Within PET-OMat-S (machine-learned potential), W3Cr5 in P4/mmm (on the lattice of V3Cr5) is found to have a softest optical mode frequency at q = 0 (negative if unstable) of 78.52 cm^-1.

Within SevenNet-0 (machine-learned potential), Bi2S3 in R-3c, No. 167 (+1.6% uniaxial strain along [0001]) is found to have an elastic strain energy of 0.527 meV atom⁻¹ and a uniaxial normal stress (compression negative) of 0.423 GPa.

Within GGA-PBEsol, TiNbAl4 in F-43m, No. 216 is found to have an orientationally averaged unscreened plasma frequency of 3.574 eV, an orientationally averaged ρλ figure of merit of 16.75 10⁻¹⁶ Ω m², a ν_VRH of 0.202, a speed of sound (longitudinal, polycrystalline) of 7.750 km/s, a transverse wave speed c_T in a polycrystalline solid of 4.738 km/s and a Debye characteristic temperature from elastic data of 622.9 K.

Mg3Zn3SSe2Te3 in Pm, No. 6 was studied in r2SCAN-L (remark: doubtful), where its hole eff. mass (directional harmonic avg.) equals 0.441 mₑ.

Within GGA-PBEsol, Ca3MgPAsI2 in Pm is found to have a bulk elastic modulus of 33 GPa.

Zr3Mg2 in R-3m was studied in r²SCAN, where its density of states within about 0.2 eV of the Fermi energy equals 1.278 states/eV per atom.

Ge7Si3 in R3m (+2.4% biaxial strain in the (11-20) plane) was studied in Tersoff (force field), where its elastic strain energy equals 13.73 meV atom⁻¹ and its mean biaxial stress (tension positive) equals 4.038 GPa.

Within HISS, Pt3In4 in R-3m, No. 166 is found to have a density of states within about 0.2 eV of the Fermi energy of 0.300 states/eV per atom.

Within HSE, CaIn2SnO6 in R3, No. 146 (at 12 GPa) is found to have a V/N of 12 Å^3/atom.

NaCdP in F-43m, No. 216 was studied in PET-MAD-S 1.6 (machine-learned potential), where its Voigt–Reuss–Hill shear modulus equals 30.93 GPa, its polycrystalline Young's modulus (Hill) equals 76.51 GPa, its elastic stiffness c11 equals 94.94 GPa, its elastic stiffness c12 equals 25.20 GPa, its elastic stiffness c44 equals 28.56 GPa and its ν_VRH equals 0.237.

Within HSE, Nb3Pd2 in I4/mmm (remark: without LO-TO splitting) is found to have a top zone-centre optical mode of 243 cm^-1.

Within DFT-LDA, Ta8AlGaGe2 in P422, No. 89 is found to have a density of states within about 0.4 eV of the Fermi energy of 0.613 states/eV per atom.

In experiments on unstrained MoC (NaCl type, Fm-3m), the band gap is 0 eV (a metal, no gap). WC-type MoC (+2% biaxial strain in the (10-10) plane) was studied in sX-LDA, where its calculated energy gap equals 0.0 eV.

Within rVV10, WReS3Te in P3m1 is found to have a softest optical mode frequency at q = 0 (negative if unstable) of 19.39 cm^-1.

Within r²SCAN, inverse perovskite La3InO (+2.25% uniaxial strain along [110]) is found to have a ρ_calc of 6.838 g/cm3, an average nearest-neighbour interatomic distance of 2.752 Å, a shortest bond length from In to its first coordination sphere of 3.573 Å, a maximum first-shell In–neighbour separation r_max of 3.677 Å and an average transverse strain of -0.583 %.

Be2Zn4S5Se in P3m1, No. 156 was studied in r²SCAN (remark: without LO-TO splitting), where its top zone-centre optical mode equals 620 cm^-1.

TiSi2-type RuAl2 (+1.5% uniaxial strain along [010]) was studied in MACE-MPA-0 (machine-learned potential), where its V/N equals 14 Å^3/atom.

LaRu2In2C in P4/mmm, No. 123 was studied in r²SCAN, where its ρ_calc equals 8.781 g/cm3, its average nearest-neighbour interatomic distance equals 2.471 Å, its cell parameter a equals 4.195 Å, its lattice parameter c equals 6.262 Å and its average distance from the In site to its 5 nearest neighbors equals 2.733 Å.

Within GGA-PBEsol, RbClF2 in R-3m is found to have a V/N of 26 Å^3/atom.

LuYO4 in Cm, No. 8 was studied in GGA-PBEsol, where its transverse wave speed c_T in a polycrystalline solid equals 3.033 km/s and its Debye characteristic temperature from elastic data equals 438.0 K.

VPd in Pmma, No. 51 (+0.75% uniaxial strain along [100]) was studied in r²SCAN, where its calculated energy gap equals 0.0 eV.

Within PET-OMAD-S (machine-learned potential), PdAl2Se4 in P-42m, No. 111 is found to have a softest optical mode frequency at q = 0 (negative if unstable) of 65.71 cm^-1.

Within r²SCAN, SrAs3 in C2/m is found to have a softest optical mode frequency at q = 0 (negative if unstable) of 45.70 cm^-1.

Within AM05, Na2HgBr2Cl2 in Cmmm, No. 65 is found to have a conduction-band effective mass of 0.39 mₑ.